First-principles data

- clean Ta(110), N atom (bonded to 5 Ta of the surface) of reacted NO (split into N (on Ta) and O (on Ta)), surface coverage 0.81 nm⁻²: r2SCAN ΔSCF on r2SCAN+rVV10 geometries (remark: not checked against measurements; other products may be lower) E_B(N 1s) + Φ(adsorbate-free surface) − E_B(N 1s of N bonded to 3 H in gas-phase NH3) -3.54 eV, initial-state N 1s binding energy shift (vs. N bound to 3 H in gaseous NH3, work function of the adsorbate-free surface added) 1.72 eV, final-state (FS) term of the N 1s CLS (ref. N bound to 3 H in NH3 gas, adsorbate-free surface WF added) -5.26 eV
- germanium-I, C_Ge–N_Ge complex, N↑ − N↓ equivalent to 1 μB at q = 0 and 0 μB at q = -1: DD-r2SCAN + one-dimensional multiphonon theory with HSE06 coupling (remark: other routes probably dominate; such values missed their lab check badly, and real capture can be far faster) σ_n(T = 300 K) for direct multiphonon capture of an electron at a defect of charge 0 8.9e-17 cm²
- the reaction Cu(C2H5)* → Cu(C2H4)* + H* on Al/Cu-terminated θ-CuAl2(101): rev-vdW-DF2 d(C–H) at the transition state for the bond being cleaved 1.71 angstrom, transition-state imaginary-mode wavenumber with immobile slab atoms, sign dropped 742 1/cm, Q_ads^TS (Bader, net) -1.34 e, change in forward activation energy on including zero-point energy -0.15 eV
- θ-alumina, Si_Al, charge 0, spin 1/2, on the Al site with 4 O at a mean 1.77 Å, about C1 symmetry, nucleus: O with 1 Si at 1.70 Å and 2 Al at 1.82 to 1.83 Å, 1.7 Å from the atom with the most spin: r2SCAN on HSE06 geometries (remark: this charge is never the stable one; in a test radical the isotropic part was over 25% off the all-electron value) isotropic ¹⁷O hyperfine constant A_iso -172 MHz, axial component of the ¹⁷O hyperfine tensor, (A∥ − A_iso)/2 -14.9 MHz
- low-quartz SiO2(0001) with 9.7 geminal silanol groups per square nanometre, one impact of a neutral 25 eV Ar atom, at normal incidence, trajectory 1.53 Å from the outermost O and 1.77 Å from H lying 0.1 Å below the top, 0 K substrate, depths referenced to the uppermost host atom, positive downward, negative above it: r2SCAN molecular dynamics (remark: the total energy wasn't well conserved; one trajectory, not a mean) E_kin of the projectile at 33.9 fs 8.22 eV, E_kin of the projectile at 46.9 fs 4.38 eV, E_kin of the projectile at 106 fs 0.88 eV, E_kin of the projectile at 163.2 fs 0.80 eV, E_kin of the projectile at 212.1 fs 2.22 eV, E_kin of the projectile at 248.9 fs 2.49 eV
- gaseous Ti(CH3O)2I2: ωB97X-D3(BJ) μ 4.48 D
- hexagonal ruthenium (Ru) (space group P6_3/mmc), Ti_Ru-B_i pair, cell with 96 lattice sites, defect–defect distance 4.51 Å, 1 bridging host atom, B 6-fold coordinated to Ru: RPBE on rescaled r2SCAN geometries (remark: not checked against measurements) binding energy (positive for attraction) 0.055 eV
- pristine (001) facet of m-HfO2, surface Hf atom (bonded to 5 O and H; 0.8 Å below the adsorbate-free surface's top heavy atom; one of 2 alike) beside reacted trisilylamine (split into H8NSi3 (on Hf and O) and H (on Hf)), surface coverage 0.95 nm⁻²: HSE06 ΔSCF on r2SCAN+rVV10 geometries (remark: its lab check passed, but had no case like this; the surface is metastable, as it has a lower form; its calibration, in a metal, may not carry over; other products may be lower; less sure for a transition metal in a compound) Hf 4f7/2 BE (vs. E_vac of the adsorbate-free surface, one-point calibration to experiment) 22.13 eV
- a Ge dangling bond (backed by three Ge) with As in place of the Ge near the interface of GeO2 on Ge(001), 1.4 Å into the Ge from interface 2: HISS (remark: one site in one model; not checked against measurements) passivation reaction energy (negative if exothermic) exchanging atoms with grey As and Ge (Fermi level at mid-gap of Ge) -0.81 eV
- Y/H co-substituted polar orthorhombic HfO2, Y at 3.12% of the cation sublattice and H at 1.56% of the anion sublattice, cell and ions relaxed to zero stress, single Hf31YO63H SQS cell: r2SCAN+rVV10 average Born effective charge of Y 3.90 e, average Born effective charge of Hf 5.19 e, average Born effective charge of O -2.60 e, average Born effective charge of H -0.94 e
- gas-phase silylation Ni(tmeda)Cl2 + SiH4 → Ni(tmeda)(SiH3)Cl + HCl, tmeda: tetramethylethylenediamine: ωB97X-D3(BJ) Δ‡S at 298 K and 1 bar (singlet PES, referenced to separated reactants) -171.1 J/(mol K), ZPE correction to the singlet barrier height measured from the isolated reactants 4.7 kJ/mol
- amorphous InGaZnO_x (In/Ga/Zn molar ratio 5/1/6), O atom (neighbours Ga at 2.07 Å (which has 4 O), In at 2.16 Å (4 O), In at 2.18 Å (5 O), Zn at 2.18 Å (5 O); 2.15 Å from the defect) at an O vacancy (charge 0; the missing O was bonded to 2 In and 1 Ga; nearest metals In at 1.6 Å, Ga at 1.7 Å, In at 2.4 Å, Zn at 3.3 Å and In at 3.6 Å), 1 eV broadening, energies calibrated against the measured ZnO peak: r2SCAN with half a core hole (remark: not checked against measurements; a learned potential made the glass; it may ionize in a larger cell) O K-edge σ_abs at peak 1 of 5 1.06 Mb, σ_abs at O K-edge peak 2 of 5 0.95 Mb, σ_abs at the 3rd of 5 O K-edge peaks 0.79 Mb, σ_abs at the 4th of 5 O K-edge maxima 0.64 Mb, σ_abs at the 5th of 5 O K-edge maxima 0.46 Mb
- hexagonal vanadium aluminum carbide (V2AlC) (space group P6_3/mmc), Na_V: optB86b-vdW on r2SCAN geometries (remark: not checked against measurements) dissolution energy of Na with elemental bulk Na and V as reference states 4.06 eV
- bixbyite indium oxide, V_In–V_O complex, indium site having 6 oxygen neighbours, mean distance 2.19 Å, excess of spin-up over spin-down worth 2 μB at charge +3 and 1 μB at charge +2: HISS (remark: the same atoms are lower as another defect; such values missed their lab check) E_em^vert (e⁻ capture, initial q = +3) 1.43 eV
- bare Rh(111), C atom (in C3H9Si; bonded to 3 H and Si; one of 3 alike) of the adsorbed product of the step SiMe3(NMe2) → SiMe3* + NMe2*, coverage 1.01 per nm²: RPBE ΔSCF on r2SCAN+rVV10 geometries (remark: its lab check passed, but had no case like this; the product may have lower forms) E_B(C 1s) (E_F = 0, calibrated to one experimental line) 283.33 eV
- ZB gallium arsenide, Si_As–V_As complex, N↑ − N↓ equivalent to 0 μB at q = +2 and 1 μB at q = +1: HISS (remark: one charge is never the lowest (negative U); such barriers missed their lab check, and real ones can be far lower) Marcus barrier height for hole trapping at the defect with charge +1 0.02 eV
- clean MgO(100) surface, one impact of a neutral 25 eV Ar atom, incident along the normal, on a line that passes 0.62 Å from O at the top and 1.48 Å from Mg at the top, slab at 0 K: r2SCAN molecular dynamics (remark: the total energy wasn't well conserved; one trajectory, not a mean) maximum Mg recoil energy in the slab 3.41 eV, maximum O recoil energy in the slab 6.14 eV
- gas-phase proton-transfer reaction W(CH3O)F5 + CH3OH → W(CH3O)2F4 + HF: r2SCAN-D4//ωB97X-D3(BJ) (remark: the same calculation in ωB97M-V missed its lab check on transition metals' reaction enthalpies) enthalpy of reaction at 298 K -5.5 kJ/mol
- hexagonal pentatitanium trisilicide (Ti5Si3) (space group P6_3/mcm), Ar at a vacancy trap on the Ti sublattice, lowest inequivalent Ti site, Ar nearest neighbours: 5 Ti, 3 Si, including creation of the vacancy, Ar from Ar(g), removed Ti relative to pure Ti: RPBE on rescaled r2SCAN geometries (remark: not checked against measurements) dissolution energy neglecting zero-point vibrations 7.06 eV, solution energy including r2SCAN zero-point energy 7.09 eV
- amorphous Ga2O3, O atom (bonded to 3 Ga; 3.33 Å from the defect) at interstitial H (charge +1; as a hydroxyl; nearest metals Ga at 2.4 Å, Ga at 2.7 Å, Ga at 3.1 Å, Ga at 3.3 Å and Ga at 3.3 Å): HSE06 on r2SCAN geometries (remark: such values missed their lab check; a learned potential made the glass) electric quadrupole coupling constant C_Q of the O-17 nucleus 4.86 MHz
- aqueous [Zn(C6H18N4)(H2O)2]²⁺, distorted octahedral, singlet, ligand bound by 4 amine N; ligand, in any protonation state: triethylenetetramine: B3LYP-D4/C-PCM with no outer waters length of the O–H bond to the most positive H atom 0.971 angstrom, zero-point energy 824.4 kJ/mol, CN_Zn 6
- a 4-atom Zn cluster on Si(111), with one CH3 on each top Si atom, lowest heaped or upright form: r2SCAN+rVV10 shortest Zn-Zn internuclear distance in the cluster 2.59 angstrom, shortest interatomic distance to H in the surface 3.16 angstrom, total Bader charge of the cluster 0.05 e, m_s of the cluster (Hirshfeld, net) 0.0 μ_B, E_adh (vs. isolated cluster at its as-adsorbed geometry, positive if bound) 0.32 eV
- B- and P-doped silica glass with B:P:Si = 3:2:14 (simulated as Si28B6P4O75), reaction Si-O + H2S → Si-SH + H-O of one molecule with one Si-O bond, TS structure for a 1.62 Å scissile bond chosen as representative, where the attacked silicon has 4 O ligands and the leaving oxygen binds 2 Si at 136° to the bond: r2SCAN+rVV10 (remark: the glass is a bond-switching model) imag. freq. (rest of host fixed) 909 1/cm, Si–O distance (attacked atom to leaving atom) 1.97 angstrom, r(Si_attacked–S_molecule) 2.20 angstrom, distance d(S–H) between the molecule's S and the H being transferred 1.55 angstrom, separation between the departing oxygen and the hydrogen being transferred 1.28 angstrom
- OSG network (SiCOH) of composition Si22C22O33H66 with as many CH3 groups as silicon atoms, reaction Si-O + CH3OH → Si-OCH3 + H-O of one molecule with one Si-O bond, average of 3 typical bonds: rev-vdW-DF2 on r2SCAN+rVV10 geometries (remark: the same calculation in r2SCAN+rVV10 missed its lab check on reaction energies; the glass is a bond-switching model) energy change on reaction, starting from the free gas and the gas-free glass (negative when favoured) 0.22 eV
- amorphous In-Ga oxide (In:Ga = 3:1), O atom (bonded to 3 In and 1 Ga; 3.93 Å from the defect) at an O vacancy holding two H (charge 0; as two H on metals; the missing O was bonded to 3 In and 1 Ga; nearest metals In at 2.1 Å, Ga at 2.2 Å, In at 2.3 Å, In at 2.4 Å and In at 3.3 Å): LAK on r2SCAN geometries (remark: such values missed their lab check; a learned potential made the glass) electric quadrupole coupling constant C_Q of the O-17 nucleus -3.29 MHz
- [Cr(C2H3N3)(H2O)5]³⁺(aq) + C2H3N3(aq) ⇌ [Cr(C2H3N3)2(H2O)4]³⁺(aq) + H2O, ligand, in any protonation state: 1,2,4-triazole: ωB97M-V/SMD//B3LYP-D4 with no outer waters (remark: this method missed its lab check; the method's mean absolute error on like measurements is 9.3 log units) log₁₀ K_bind (25 °C) 3.2, standard reaction Gibbs energy at 25 °C -18.3 kJ/mol
- Nb_3/GaN(10-10) (clean surface), lowest-energy structure found, unreacted with the surface: rev-vdW-DF2 (remark: the same calculation in r2SCAN+rVV10 missed its lab check; the program warned about an electronic state; the flat form isn't level) E_b = (E_slab + n E_atom − E_cluster/slab)/n 5.71 eV
- 4H-silicon carbide (space group P6_3mc), P_Si–V_C complex, C(k) and Si(k) sites, spin moment 0 μB in the +1 charge state and 1 μB in the 0 charge state, with the +1 state in a metastable geometry: r²SCAN (remark: this method missed its lab check) donor level (0/+1) above E_v 1.64 eV, donor level (0/+1) below E_c 0.97 eV
- orthorhombic dimolybdenum carbide (Mo2C) (space group Pbcn), N_i, N kicks out one C and occupies its site, NH3 and H2 partial pressures of 1 bar each, neglecting compound formation: RPBE on rescaled r2SCAN geometries (remark: not checked against measurements; the lowest interstitial has a host atom off its site, which may take a high barrier to reach; in the undisturbed crystal it would dissolve less, bind to vacancies more strongly and perhaps move faster) base-10 logarithm of the solid solubility of nitrogen at 100 °C in atoms per matrix atom -20.6, base-10 logarithm of the solid solubility of nitrogen at 400 °C in atoms per matrix atom -10.9, base-10 logarithm of the solid solubility of nitrogen at 800 °C in atoms per matrix atom -6.2
- first intermediate in the aqueous cleavage of the Si-C bond of SiF3-C6H5 (a cluster model of a low-k film, as made or after a plasma) by OH⁻, 3 further explicit waters, etchant at 1 mol/L, associative path; at this point: adduct: B3LYP-D4/C-PCM internuclear distance of the scissile Si–C bond to the leaving group 1.872 angstrom, new Si–O bond length 1.681 angstrom, ∠(new bond, bond to LG) 121 deg
- a-SnO2, reaction Sn-O + CH3OH → Sn-OCH3 + H-O of one molecule with one Sn-O bond, single 1.92 Å bond picked for low TS energy, attacked Sn 6-fold coordinated by O, leaving O 2-fold coordinated by Sn, bond angle at that O 140°: r2SCAN+rVV10 (remark: barely checked against measurements; a learned potential made the glass; other bonds change too; probably about 0.2 eV too low, to judge by coupled cluster on molecules; the search is unsure in glasses with a metal; includes the molecule's move from another atom, where it may react more easily; the attacked bond doesn't fully break) barrier height from the molecule's lowest-energy configuration adjacent to the bond 0.64 eV
- clean GaSb(110) surface, etch step *Ga + *SbH2 + HBr(g) → *Ga-Br + SbH3(g) (HBr turning SbH2 into SbH3; once the site has reacted with 2 HBr), A_cell = 1.58 nm²: r2SCAN+rVV10 change in outward dipole moment per cell after the reaction step and removal of any gaseous product, relative to the surface before the step -0.27 e Å